Simulation summary

According to DFT (r2SCAN), AuNi2Zn9 (space group P4/mmm) has a volume per atom of 13.4 A^3/atom.

At the RPA@r2SCAN level, RuLaC2 (space group Amm2) shows an energy difference ΔE with respect to the Cmcm phase of 51.64 meV atom⁻¹.

According to hybrid DFT (HSE06), Ca4FeNi2C5 (space group C2/m) (remark: not the ground state) has an average DOS within approximately ±0.4 eV of the Fermi level of 0.151 states/eV per atom, a spin polarization near the Fermi level of -9.64 % and a maximum site-projected spin moment of 2.741 Bohr magnetons.

At the hybrid DFT (HSE06) level, AgCo2Ta2 (space group P4/mbm) shows an average DOS within approximately ±0.2 eV of the Fermi level of 0.404 states/eV per atom, a modulus of rigidity (Hill average) of 100.1 GPa, an E_VRH of 259.9 GPa, an elastic stiffness c11 of 307.4 GPa, an elastic stiffness c12 of 175.9 GPa and an elastic stiffness c13 of 136.7 GPa.